C (Fd-3m), Ge on C's site next to interstitial C, charge -1, spin 1/2, about Cs symmetry, nucleus: C with 4 C at 1.50 to 1.56 Å, 2.17 Å from the atom with the most spin, mean of 2 alike by r2SCAN on HSE06 geometries (remark: in a test radical the isotropic part was over 25% off the all-electron value) => isotropic ¹³C hyperfine coupling constant 46.2 MHz, dipolar ¹³C hyperfine coupling constant T (A∥ = a_iso + 2T) 3.77 MHz